Computed values

- chalcopyrite BeGeP₂: HSE06 valence band complexity factor Nv*K* from HSE06 1.7, mh* in the lightest direction (HSE06) 0.42 m_0, largest principal hole effective mass (HSE06) 0.47 m_0, minimum vertical separation between the two highest valence bands near the VBM (HSE06) 0.03 eV, assured Nv*K* for holes (HSE06) 1.7, assured valence-band density of states effective mass at the HSE06 level 0.61 m_0